BEEF-vdW on rescaled rev-vdW-DF2 geometries gives O in place of one Si atom 5.1 Å below the Si-terminated C49-TiSi2(021) surface (axes a < c < b, O relaxes off the site) (remark: the same calculation in rev-vdW-DF2 missed its lab check on pure metals; the real surface would probably be partly covered by its own adatoms) a substitution energy of O for Si (O referenced to gas-phase H2O minus H2, Si to solid Si) of 2.21 eV.
r²SCAN+rVV10 on rescaled rev-vdW-DF2 geometries predicts that substitutional Pt on one Si site 1.4 Å below the Si-terminated NiSi2(111) surface (remark: the same calculation in rev-vdW-DF2 missed its lab check on pure metals) has a substitution energy of Pt for Si relative to bulk Pt and bulk Si of -0.19 eV and a segregation energy ΔE_seg referenced to a like site 4.6 Å beneath the surface (negative values favour this site) of 0.36 eV.
r²SCAN+rVV10 on rescaled rev-vdW-DF2 geometries gives one Al atom filling a single Mo vacancy 2.4 Å beneath the Si-terminated (110) facet of Mo3Si (remark: the same calculation in rev-vdW-DF2 missed its lab check on pure metals) a substitution energy of Al for Mo relative to bulk Al and bulk Mo of 0.67 eV and a segregation energy ΔE_seg referenced to a like site 4.1 Å beneath the surface (negative values favour this site) of -0.06 eV.
r²SCAN+rVV10 on rescaled rev-vdW-DF2 geometries predicts that copper replacing one molybdenum atom 1.2 Å beneath the silicon-terminated (10-11) face of hexagonal MoSi2 (remark: the same calculation in rev-vdW-DF2 missed its lab check on pure metals) has a substitution energy of Cu for Mo relative to bulk Cu and bulk Mo of 2.11 eV and a segregation energy ΔE_seg referenced to a like site 4.6 Å beneath the surface (negative values favour this site) of -0.88 eV.